According to DFT (PBE), NiZnInSb (P3m1) (+1% biaxial strain in the (0001) plane) has a (0001) out-of-plane strain of -0.582 %.
At the DFT (PBEsol) level, Mn3Fe3GaGe (P4mm) (+2.25% biaxial strain in the (001) plane, other dimensions held) shows a magnetic moment of 1.57 μB/atom.
At the PET-OMat-S (machine-learned potential) level, BaLi2SnSe4 (I-42m) shows an enthalpy of formation of -1.18 eV per atom.
At the SCAN level, a two-dimensional (2D) nanosheet of SnGeSe4 shows an ionization potential of 5.99 eV.
At the DFT (r2SCAN) level, marcasite-type RuSb2 (-1% biaxial strain in the (001) plane) shows a strain energy of 4.658 meV per atom and an avg. in-plane stress (+ = tension) of -3.458 GPa.
According to MACE-MPA-0 (machine-learned potential), Mg2SnSiN4 (Aem2) has a volume per atom of 12.6 Å³ per atom.
At the DFT (PBE) level, La4SbAs3 (Pm-3m) (remark: doubtful: the k-mesh, or the interpolation on it, may be too coarse) shows a wavenumber of the lowest-lying optical phonon at the Brillouin zone centre (negative if imaginary) of 54.89 cm⁻¹.
According to DFT (LDA), MnFePd6 (Fm-3m) has a computed VBM–CBM gap of 0.00 eV.
At the DFT (PBEsol) level, In2GaP3 (Imm2) (+2.25% shear strain between [010] and [100]) shows a mean distance to the closest neighbouring atom of 2.419 Å, a d_min(In–first shell) of 2.526 Å and a largest In–ligand distance in the first coordination shell of 2.542 Å.
At the PET-OMAD-S (machine-learned potential) level, HgZnSSe (R3m) (+1% biaxial strain in the (0001) plane) shows a strain energy of 1.404 meV per atom and an avg. in-plane stress (+ = tension) of 0.950 GPa.
At the HSE03 level, In7AlP2As6 (Pm) (at 2 GPa) shows a computed minimum direct energy gap of 0.715 eV.
According to DFT (PBEsol), VW2 (Fmmm) has a volume per atom of 14.9 Å³ per atom.